KSnSO4F (space group P-1, no. 2) | HSE06 hybrid DFT | magnetization M: 0.00 μB/atom
DyPoBr (space group Pmmn, no. 59) | r2SCAN+rVV10 | average volume per atom: 35.9 Å³/atom
Sn8HfPb7Te16 (space group C2/m, no. 12) | r2SCAN+rVV10 | D_calc: 7.40 g/cm3 | ΔE vs. competing phases: 73 meV/atom | cohesive energy per atom: 3.36 eV/atom | density of states at the Fermi energy: 0.31 per eV per atom
Mg2CdSeS2 (space group Cmc21) | HSE06 hybrid DFT | calculated Eg (direct): 3.38 eV | calculated Eg (with SOC): 3.31 eV | D_calc: 3.41 g/cm3 | ΔE vs. competing phases: 36 meV/atom
Pb8Zr5Ti3O24 (space group Pm), Tl on Pb's site | the study of a defect (r2SCAN, along one configuration coordinate) | full width at half height of the defect luminescence band at 300 K: 0.61 eV | HR factor of the defect: 23.7
Sc5SbTe5 (space group Cm, no. 8) | r2SCAN meta-GGA | bulk modulus: 52 GPa
(112) CoTaSi surface (space group Pnma, no. 62), non-spin-polarized | r2SCAN meta-GGA | work function: 4.63 eV
Sr3(BO3)2 (space group Pnnm) | r2SCAN meta-GGA | self-trapping energy for holes: 0.70 eV | single-particle level of the hole polaron measured from the VBM: 1.89 eV
Pd5Mg3 (space group Pbam, no. 55) | r2SCAN meta-GGA | magnetization M: 0.00 μB/atom
Mo7Nb3 (space group C2/m, no. 12) | r2SCAN+rVV10 | formation enthalpy: -0.10 eV/atom
Li2Mg3Cl8 (space group C2/m) | r2SCAN+rVV10 | formation enthalpy: -2.19 eV/atom
full-Heusler MnCo2Si | r2SCAN meta-GGA | D_calc: 7.67 g/cm3 | ΔE vs. competing phases: -123 meV/atom | cohesive energy per atom: 4.81 eV/atom | density of states at the Fermi energy: 0.28 per eV per atom
MoSiO5 (space group C2/c, no. 15) | HSE06 hybrid DFT | formation enthalpy: -2.12 eV/atom
Fe2GeO5 (space group P-1, no. 2) | r2SCAN meta-GGA | magnetization M: 0.00 μB/atom
MnTe7Se8O32 (space group P1, no. 1) | r2SCAN meta-GGA | elastic shear modulus: 26 GPa | tensile modulus: 62 GPa
AlNi2Y2 (space group Immm, no. 71) | r2SCAN meta-GGA | elastic shear modulus: 37 GPa | tensile modulus: 98 GPa
IrLi3 (space group Fm-3m, no. 225) | r2SCAN meta-GGA | D_calc: 6.80 g/cm3 | ΔE vs. competing phases: 271 meV/atom | cohesive energy per atom: 2.89 eV/atom | density of states at the Fermi energy: 0.16 per eV per atom
Ni3Cu7 (space group R-3m) | r2SCAN+rVV10 | average volume per atom: 11.0 Å³/atom
MnMgTe2 (space group R3m, no. 160) | r2SCAN+rVV10 | average volume per atom: 32.2 Å³/atom
(110) Sn2CdMgAs4 surface (space group I-4, no. 82) | r2SCAN meta-GGA | surface energy per unit area: 0.62 J/m2
AlZn2CuO4 (space group I-42m, no. 121) | r2SCAN meta-GGA | magnetization M: 0.00 μB/atom
smithsonite (ZnCO3) (space group R-3c), start: HSE06 | G0W0@HSE06 with spin-orbit coupling | calculated band gap: 7.46 eV
Ni3Sn-type InNi3 | r2SCAN+rVV10 | magnetization M: 0.00 μB/atom
SrPt2Zn4 (space group P42/mnm), (211) surface | r2SCAN meta-GGA | work function: 3.71 eV
Fe2IrB2 (space group P4/mbm), (111) surface | r2SCAN meta-GGA | work function: 5.00 eV
(40-1) Zr2NiS4 surface (space group C2/m, no. 12) | r2SCAN meta-GGA | surface energy per unit area: 0.47 J/m2
Pd6Ca3Sb5 (space group Pmmn, no. 59) | r2SCAN meta-GGA | average volume per atom: 21.4 Å³/atom
BaTaSe3 (space group P63/mmc) | r2SCAN+rVV10 | elastic shear modulus: 13 GPa | tensile modulus: 37 GPa
(0001) Hf3YN4 surface (space group R-3m, no. 166) | r2SCAN meta-GGA | surface energy per unit area: 2.24 J/m2
wurtzite zinc oxide (space group P63mc, no. 186), Ge dopant on an O site (Ge_O) | r2SCAN, against HSE06's band edges | defect luminescence band maximum: 0.37 eV | classical capture barrier: 0.02 eV
NiIn2 (space group I4/mmm) | r2SCAN meta-GGA | formation enthalpy: -0.19 eV/atom
Ag3La12LiGe4S28 (space group P3, no. 143) | r2SCANh | D_calc: 4.75 g/cm3 | ΔE vs. competing phases: 7 meV/atom